We ran r2SCAN on HSE06 geometries on F incorporated on the O sublattice adjacent to Ge incorporated on the Y sublattice in cubic yttrium oxide (space group No. 206) (charge -1, spin 1/2, on the Y site with 6 O at a mean 2.28 Å, about C1 symmetry, nucleus: Y with 1 F at 2.22 Å and 5 O at 2.23 to 2.34 Å, 3.48 Å from the atom with the most spin) and found that its site spin magnetisation (Voronoi-cell integration) is 0.056 electrons.

When the band of the bend of GeH bonded to three Ge (10 modes per cell) at the reacting site before the step Ge-H* + SiMe3(NMe2) → Ge-SiMe3* + HNMe2 on H–Ge(111) (one Ge–H bond per surface Ge) (cell area 1.2 nm²) is calculated with r2SCAN+rVV10 (remark: not checked against measurements), the out-of-plane IR intensity per cell is 0.0 km/mol.

We ran HSE06 at r2SCAN's lattice on interstitial C in diamond (carbon) (charge -2, Cs symmetry, local vibrational mode: the 3rd highest of 3 found about its light atoms) (remark: the structure may be metastable in r2SCAN) and found that its harmonic vibrational frequency is 1486 cm⁻¹.

We ran r2SCAN+rVV10 on Li incorporated on the Ge sublattice in cristobalite-like germanium diselenide (space group No. 122) (remark: this charge state isn't settled) and found that its Li site-projected magnetic moment inside the PAW augmentation sphere, defect charge +2 is 0.00 Bohr magnetons and its Li site-projected magnetic moment inside the PAW augmentation sphere, defect charge 0 is 0.00 Bohr magnetons.